Mo(NH)Cl3* → Mo(HCl)NCl2* on the Mo/N-terminated β-Mo2N(001) surface
functional: harmonic transition-state theory on r2SCAN+rVV10//rev-vdW-DF2
remark: the same calculation in rev-vdW-DF2 missed its lab check on barriers; a bond is so stretched that an adsorbate may be little more than its pieces; no saddle was found on the path
decadic logarithm of the backward rate coefficient in s⁻¹ at 300 °C: 12.4

reaction SiH4* + F* → SiH3* + HF* on Si-terminated C54-TiSi2(111)
functional: harmonic transition-state theory on r2SCAN+rVV10//rev-vdW-DF2
remark: the same calculation in rev-vdW-DF2 missed its lab check on barriers; the barrier may be far too high, as the path may not begin at the reactant's lowest pose
log10 kb (s⁻¹ per site, unit coverages) at 300 °C: 5.9

reaction CH3C* → CH3* + C* on Si-terminated HfSi(210) (axes b < c < a)
functional: harmonic transition-state theory on r2SCAN+rVV10//rev-vdW-DF2
remark: the same calculation in rev-vdW-DF2 missed its lab check on barriers; the surface itself rearranges
log10 kb (s⁻¹ per site, unit coverages) at 300 °C: 6.2

the reaction B2* → 2 B* on Al/Ni-terminated NiAl(110)
functional: harmonic transition-state theory on r2SCAN+rVV10//rev-vdW-DF2
remark: the same calculation in rev-vdW-DF2 missed its lab check on barriers; the saddle has no imaginary mode on a rigid slab; the surface itself rearranges
log10 kb (s⁻¹ per site, unit coverages) at 300 °C: 1.9